First-principles data

formula; symmetry; case; functional; remark; result
monoclinic ZrO2; P21/c; F on O's site, on the O site with 3 Zr neighbours at a mean 2.09 Å, net spin 0 μB at charge +1 and 1 μB at charge 0; hybrid DFT (HSE06); such values missed their lab check; "lattice relaxation energy in charge state +1, starting from the relaxed structure of charge state 0 0.84 eV; HR factor, q = +1, starting at the q = 0 geometry 16; effective phonon energy at charge +1, +1/0 configuration coordinate 43 meV; effective phonon energy at charge 0, +1/0 configuration coordinate 37 meV"
bulk CdTe (F-43m) in which 1.56% of the cadmium sites are occupied by aluminum (impurity density 2.3×10²⁰ cm⁻³); -; periodic array of neutral dopants, at the undoped r2SCAN+rVV10 lattice, no spin-orbit coupling; DFT (r2SCAN); not checked against measurements; Fermi level relative to the conduction band minimum 0.766 eV
the reaction Al(CH3)Cl2* → AlCl2* + CH3* on Co(0001); -; -; RPBE//rev-vdW-DF2; "this method puts whole depositions too far uphill; a bond is so stretched that an adsorbate may be little more than its pieces"; reaction energy for separately adsorbed reactants and products 0.04 eV
HZO (HfZrO₄); Pc; Hf-site Ag, net spin 2 μB at charge +1 and 1 μB at charge 0, in a metastable form at charge 0; HISS; "the same atoms are lower as another defect; such values missed their lab check"; photon energy of vertical emission on electron capture at charge +1, if radiative 4.05 eV
amorphous In-Ga-Zn-O (In:Ga:Zn = 1:1:4); -; "O atom (bonded to 2 In and 2 Zn; 2.77 Å from the defect) at an O vacancy holding two H (charge 0; as two H on metals; the missing O was bonded to 2 In and 2 Zn; nearest metals In at 2.0 Å, Zn at 2.1 Å, Zn at 2.2 Å, In at 2.9 Å and Ga at 3.1 Å)"; HSE06 on r2SCAN geometries; "such values missed their lab check; a learned potential made the glass"; ¹⁷O C_Q 2.85 MHz
niobium phosphide (NbP); I4₁md; cleavage along the (001) plane, NbAs-type structure, cut between atomic planes 1.91 Å apart, with Nb outermost on one side and P on the other; RPBE on rescaled r2SCAN geometries; not checked against measurements; "unrelaxed work of separation (both surfaces combined) 4.23 J/m^2; maximum traction under rigid separation (estimated at the r2SCAN peak-traction opening) 30.0 GPa"
gaseous butanal; -; O atom (bonded to C), isolated molecule; CCSD(T) with a fixed core hole on r2SCAN+rVV10 geometries; -; O 1s XPS peak shift in binding energy, referenced to O with 2 bonded H neighbours in H₂O vapour -1.43 eV
bare rutile SnO2(110); -; "surface Sn atom (bonded to 5 O, and to F of the adsorbate; 1.5 Å below the adsorbate-free surface's top heavy atom) beside reacted MoF6 (split into F5Mo (on O and Sn) and F (on Sn)), coverage 0.78 per nm²"; r2SCAN ΔSCF on r2SCAN+rVV10 geometries; "its lab check passed, but had no case like this; other products may be lower; less sure, as electrons probably drifted into a level that the hole pulls down"; "Sn 3d5/2 binding energy shift relative to the substrate peak 0.66 eV; final-state (screening) contribution to the Sn 3d5/2 binding energy shift from the substrate line 0.15 eV"
amorphous In-Ga-Zn-O (In:Ga:Zn = 2:3:1); -; "O atom (bonded to 3 Ga; 3.62 Å from the defect) at an O vacancy holding one H (charge +1; as H on metal; the missing O was bonded to 1 In, 1 Ga and 1 Zn; nearest metals In at 1.7 Å, Zn at 2.1 Å, Ga at 2.4 Å, In at 3.2 Å and In at 3.4 Å)"; LAK on r2SCAN geometries; "such values missed their lab check; a learned potential made the glass; includes a lasting rearrangement of the glass"; ¹⁷O C_Q 5.67 MHz
cleavage of the Sn–O bond in the tin-oxo resist model cluster Sn(CH₃)(OH)₂-OSn(OH)₂CH₃ by aqueous HBr; -; 3 further explicit waters, etchant at 1 mol/L, its parts already together, a path on which the metal first binds the new group; B3LYP-D4/C-PCM; "this method missed its lab check; the metal has fewer neighbors than in many solids, so may react far more easily than its film; the metal may hold too few waters; ωB97M-V's barriers on metals are below measured ones; forms with a further bridge, which can be much lower, were left out"; Gibbs free energy increase at 25 °C between the two points that define the ωB97M-V barrier 28.2 kJ/mol
NO on Al-terminated Ni₂Al₃(101̄1); -; -; optB88-vdW//rev-vdW-DF2; the same calculation in rev-vdW-DF2 missed its lab check; "adsorption energy ΔE_ads (exothermic negative) -4.31 eV; formation energy w.r.t. NH₃(g) + H₂O(g) + H₂(g) -0.21 eV"
reaction Hf(NH2)CpCl* → Hf(NH2)(Cp)* + Cl* on Hf/N-terminated HfN(100); -; -; harmonic transition-state theory on optB88-vdW//rev-vdW-DF2; the same calculation in rev-vdW-DF2 missed its lab check on barriers; "200 °C forward rate constant, log10(k/s⁻¹) 7.9; 300 °C forward rate constant, log10(k/s⁻¹) 8.7; 400 °C forward rate constant, log10(k/s⁻¹) 9.2; log10(k_rev/s⁻¹) at 300 °C, per site at unit coverages 9.0"
cubic yttrium oxide; -; Y-site Co, charge -2, spin 1, on the Y site with 6 O at a mean 2.28 Å, about C1 symmetry, nucleus: Y with 6 O at 2.23 to 2.34 Å, 3.28 Å from the atom with the most spin; r2SCAN on HSE06 geometries; -; atomic spin population (Voronoi partitioning) -0.029 electrons
shorted MIM capacitor with a wurtzite Al₀.₆₇Sc₀.₃₃N(0001) dielectric and Pt(111) electrodes; -; 8 cation planes thick, ordered alloy with zigzag chains of the rarer cation, fcc Pt strained to fit the film, abrupt single-domain model, with Ta in place of the metal of the electrode's first plane at its top interface, polarized away from the top interface; RPBE on r2SCAN+rVV10 geometries; "not checked against measurements; an electrode reconstructed"; shift of the electron Schottky barrier at the upper interface relative to the unmodified interface -0.98 eV
reaction CCCC* → 2 C2* on Sc/Si-terminated ScSi(010) (axes c < a < b); -; -; RPBE//rev-vdW-DF2; -; activation energy from the adsorbed reactant 1.05 eV
surface reaction RuCl(CO)₃_ads → RuCl(CO)₂_ads + CO_ads at the Al/Ru-terminated (110) surface of RuAl; -; -; rev-vdW-DF2; this method puts whole depositions too far uphill; reaction energy for separately adsorbed reactants and products -0.07 eV
gaseous RuCpMe; -; name: (cyclopentadienyl)(methyl)ruthenium; G0W0@ωB97X-D3(BJ)//ωB97X-D3(BJ); not checked against measurements; "EB of occupied level 1 (numbered from the HOMO, degenerate levels grouped) 7.2 eV; EB of occupied level 2 (numbered from the HOMO, degenerate levels grouped) 7.7 eV; EB of occupied level 3 (numbered from the HOMO, degenerate levels grouped) 8.9 eV; EB of occupied level 4 (numbered from the HOMO, degenerate levels grouped) 10.1 eV; EB of occupied level 5 (numbered from the HOMO, degenerate levels grouped) 10.3 eV; EB of occupied level 6 (numbered from the HOMO, degenerate levels grouped) 12.9 eV"
interstitial molecular O₂ in amorphous gallium zinc oxide (Ga:Zn = 1:2); -; -; HSE06 (relaxed in HSE06); "a learned potential made the glass; not checked against measurements, and a related check on crystals missed"; void-adjacent-site standard deviation of the effective U 0.26 eV
aqueous cleavage of the Si-H bond of Si-H on the dimer of a nine-atom cage cut from Si(100) and capped with H (a cluster model of silicon) by HF2⁻ with NH4⁺; -; 3 further explicit waters, etchant at 1 mol/L, its parts already together, associative path; PBE0-D3(BJ)/SMD//B3LYP-D4; "this method missed its lab check; the change with temperature is unreliable"; log10 of the per-bond transition state theory rate in s⁻¹ at 80 °C with 1 M preformed etchant complex -5.2
aqueous conversion of [Fe(C6H4O2)(OH)(H2O)2]⁻ (distorted trigonal bipyramidal, quintet, ligand bound by 2 phenolic O) to [Fe(C6H4O2)(OH)(H2O)]⁻ (tetrahedral, quintet, ligand bound by 2 phenolic O); -; "balanced by liquid water; ligand, in any protonation state: catecholate"; PBE0-D3(BJ)/SMD//B3LYP-D4 with no outer waters; not checked against measurements; ΔG° at 25 °C -4.9 kJ/mol
Sc-O bond breaking by HF(aq) plus H₃O⁺(aq) in Sc₂O₃ modeled as a Sc(OH)F(H₂O)-OSc(OH)₂(H₂O) cluster; -; 3 further explicit waters, etchant at 1 mol/L, its parts already together, a path on which the metal first binds the new group; ωB97M-V/SMD//B3LYP-D4; "this method missed its lab check; another path, with a much lower barrier, may be taken instead; the metal has fewer neighbors than in many solids, so may react far more easily than its film; the metal may hold too few waters; ωB97M-V's barriers on metals are below measured ones; forms with a further bridge, which can be much lower, were left out"; "Δ‡G at 25 °C (greatest increase from the reactants or any preceding local minimum) 43.9 kJ/mol; log10 of the per-bond transition state theory rate in s⁻¹ at 25 °C with 1 M preformed etchant complex 5.1"
the reactant complex of the gas-phase protolysis Pt(acac)2 + (CH3)3CNH2 → Pt((CH3)3CNH)(acac) + Hacac; -; "singlet; Hacac: acetylacetone (enol), acac: acetylacetonate"; ωB97X-D3(BJ); -; "S_rel (298 K, 1 bar, separated reactants as zero) -169.5 J/(mol K); Hirshfeld fragment charge (first reactant) -0.20 e"
the aqueous cleavage of the Si-N bond of Si(CH3)(NH2)2-NHSiH3 (a cluster model of SiCN) by F⁻ with NH4⁺; -; 3 further explicit waters, etchant at 1 mol/L, its parts already together, associative path; ωB97M-V/SMD//B3LYP-D4; this method missed its lab check; "Gibbs free energy change at 25 °C on going from the separated reactants to transition state 4 (breaking of the Si-N bond) 28.9 kJ/mol; Gibbs energy ΔG of the post-reactive complex relative to the reactants at infinite separation (25 °C) -34.0 kJ/mol"
beta-silicon nitride; -; complex of Si-site C and Si-site Mg, charge -1, spin 1/2, about C1 symmetry, nucleus: Si with 4 N at 1.70 to 1.74 Å, 1.7 Å from the atom with the most spin; PBEsol on HSE06 geometries; -; atomic spin population (Voronoi partitioning) 0.010 electrons